Calculated properties

Crystal & Case & Theory & Remark & Pt-C distance in the transition state (breaking bond) [Å] & Magnitude of the transition state's imaginary frequency (rigid slab) [cm-1] & Net Bader charge on the adsorbate in the transition state [e] & Zero-point correction to the forward barrier [eV] \\
\hline
the reaction Pt(CH3)(Cp)* → Pt(Cp)* + CH3* on Pt(111) & - & rev-vdW-DF2 & - & 2.16 & 233 & 0.12 & -0.07 \\
reaction Pt(CO)* → Pt* + CO* on Si-terminated PtSi(011) (axes b < a < c) precovered with 15.8 Si per nm² & periodic surface cell of 1.58 square nanometres & rev-vdW-DF2 & the search may have missed a lower arrangement of the layer & 2.70 & 68 & -1.19 & -0.06 \\